Computed values

r2SCAN+rVV10 with HSE06 band edges run on Amm2 BaTiO3(100) on a Pm-3m CsPbCl3(100) substrate (remark: this method missed its lab check) finished: conduction band offset (BaTiO3 relative to CsPbCl3) = -0.57 eV
HSE06 + spin-orbit coupling run on barium nonahydridorhenate (BaReH9) (space group P63/mmc, no. 194), holes finished: largest ratio of power factor to scattering time at 600 K = 13 ×10¹⁰ W/(m K² s)
r2SCAN + spin-orbit coupling run on FeCo3 intermetallic (space group P4/nmm, no. 129) finished: orbital moment of Fe for c-axis magnetisation = 0.051 μB, m_orb(Fe) for M ∥ a = 0.051 μB
r2SCAN meta-GGA run on gallium arsenate (GaAsO4) (space group C2221, no. 20), T = 600 K finished: κL = 3.3 W/(m K), isotopically pure lattice thermal conductivity = 3.3 W/(m K), polycrystalline lattice thermal conductivity (100 nm grain size) = 2.6 W/(m K), phonon thermal diffusivity = 1.3 mm²/s, heat-capacity-weighted anharmonic linewidth-to-frequency ratio in percent = 3.6
HSE06 + spin-orbit coupling run on ScSnSe3 (scandium tin selenide) (space group Cmc21, no. 36) finished: S_undoped(900 K) with DOS scattering = -6 μV K⁻¹
r2SCAN + spin-orbit coupling run on MnRhAu2 intermetallic (space group I-4m2, no. 119) finished: magnetic anisotropy constant K = -0.59 MJ/m³, E_MAE = -0.23 meV per magnetic atom
r2SCAN with HSE06 band edges run on TiSi2O6 (space group C2/c, no. 15), substitutional niobium impurity at the titanium site, growth conditions giving the lowest defect formation energy finished: defect formation energy ΔHD,q (q = +1, EF = EV) = -3.48 eV, defect formation energy ΔHD,q (q = 0, EF = EV) = 0.91 eV
r2SCAN with HSE06 band edges run on zinc oxide (ZnO) (space group P63mc, no. 186), substitutional carbon impurity at the oxygen site, 2b site (1/3, 2/3, 0.96) finished: zero-phonon transition energy for hole capture by the q = 0 defect = 1.36 eV